Computed values

At the r²SCAN level, Ge5 S1 Y8 (space group I-4) shows a number of 3p electrons per sulfur atom in filled states of 4.7 and an EF-referenced center of mass of the occupied S 3p partial DOS of -5.13 eV.
At the r²SCAN level, intermetallic Sr4Pd2Ag5 (space group P2/m) shows an elastic constant C11 of 70.6 GPa, an elastic constant C12 of 34.3 GPa, an elastic constant C13 of 28.1 GPa, an elastic constant C22 of 64.4 GPa, an elastic constant C23 of 39.0 GPa and an elastic constant C33 of 63.9 GPa.
At the r2SCAN+rVV10 level, Ge2 S1 Te2 (space group Cmc2_1) (remark: elastically unstable) shows an elastic constant C11 of 65.4 GPa, an elastic constant C12 of 30.4 GPa, an elastic constant C13 of 28.6 GPa, an elastic constant C22 of 58.8 GPa, an elastic constant C23 of 27.2 GPa and an elastic constant C33 of 64.6 GPa.
According to r2SCAN+rVV10 shifted to the HSE06 gap, C7H6CuN5 (space group P2_1) has an optical absorption edge at 1 μm⁻¹ (direct transitions only) of 3.21 eV, a calculated optical absorption onset relative to Eg of 0.02 eV, an optical absorption edge at 10 μm⁻¹ (direct transitions only) of 3.55 eV, a direct-transition absorption coefficient α(589 nm) of 0.00 per μm and an ideal PCE at 0.5 μm absorber thickness (direct transitions only) of 2.7 %.
At the r²SCAN level, Pt2InSi2 (platinum indium silicide) (space group C2/m) shows a R at λ = 450 nm of 49 %, a R at λ = 550 nm of 52 %, a R at λ = 633 nm of 48 % and a R at λ = 650 nm of 48 %.
At the r²SCAN level, intermetallic La2PdGa8 (space group P4/mmm) shows a R at λ = 450 nm of 69 %, a R at λ = 550 nm of 70 %, a R at λ = 633 nm of 68 % and a R at λ = 650 nm of 67 %.
According to r2SCAN+rVV10, C14H10N6O4Zn (space group Cc) has a number of 2p electrons per nitrogen atom in filled states of 3.3, a DOS-weighted average of E − E_VBM over occupied N 2p states of -4.91 eV, a number of 1s electrons per hydrogen atom in filled states of 0.7 and a DOS-weighted average of E − E_VBM over occupied H 1s states of -5.87 eV.
At the r²SCAN level, Sr3Ce3NpN8 (space group R-3m) shows an average atomic basin volume of strontium from Bader analysis of 18.2 Å^3, an average atomic basin volume of cerium from Bader analysis of 17.7 Å^3, an average atomic basin volume of neptunium from Bader analysis of 14.9 Å^3 and an average atomic basin volume of nitrogen from Bader analysis of 17.8 Å^3.
At the r²SCAN level, K2 O3 Te1 (space group P-3) shows an average atomic basin volume of potassium from Bader analysis of 20.0 Å^3, an average atomic basin volume of tellurium from Bader analysis of 23.4 Å^3 and an average atomic basin volume of oxygen from Bader analysis of 19.2 Å^3.
According to r²SCAN, intermetallic YAg2Zn10 (space group Fmmm) has a 400–700 nm absorption cross section per volume of a sphere in water in the small-particle limit of 14 μm²/μm³ and a 700–1350 nm absorption cross section per volume of a sphere in water in the small-particle limit of 3.3 μm²/μm³.
According to r2SCAN+rVV10, Ba8AuSb5 (barium gold antimonide) (space group I-4) has a shear modulus of 17.1 GPa, an E of 42.8 GPa, a Poisson's ratio ν of 0.25, a theoretical density of 5.62 g/cc, a bulk modulus under hydrostatic loading of 28.9 GPa and an elastic anisotropy (universal index) of 0.35.
According to r²SCAN, intermetallic CoSn4Bi (space group C2/c) has a cell volume per atom of 26.2 A^3/atom.
At the r²SCAN level, SrPt2GeSi (space group P4/nmm) shows a Sr 4d partial density of states at the Fermi level per eV per Sr atom of 0.37, a Pt 5d partial density of states at the Fermi level per eV per Pt atom of 0.33, a Ge 4s partial density of states at the Fermi level per eV per Ge atom of 0.032, a Ge 4p partial density of states at the Fermi level per eV per Ge atom of 0.45 and a Si 3p partial density of states at the Fermi level per eV per Si atom of 0.34.
According to r2SCAN+rVV10 shifted to the HSE06 gap, Br8 Ge2 Na1 Y1 (space group P-1) has a refractive index for 589 nm light polarised at an angle of 46° to the a-axis of 2.12, a refractive index (589 nm, 34° from c) of 2.23 and a n (λ = 589 nm, E at 42° to b) of 2.26.
According to r2SCAN+rVV10, KMnTe2 (space group I-4m2) has a local magnetic moment on Mn of 4.12 Bohr magnetons and a local magnetic moment on Te of -0.14 Bohr magnetons.
According to r2SCAN shifted to the HSE06 gap, Ca2 Ge1 S4 (space group P2_1) has an optical absorption edge at 1 μm⁻¹ (direct transitions only) of 3.81 eV, a calculated optical absorption onset relative to Eg of 0.29 eV, an optical absorption edge at 10 μm⁻¹ (direct transitions only) of 4.13 eV, a direct-transition absorption coefficient α(589 nm) of 0.00 per μm and an ideal PCE at 0.5 μm absorber thickness (direct transitions only) of 0.4 %.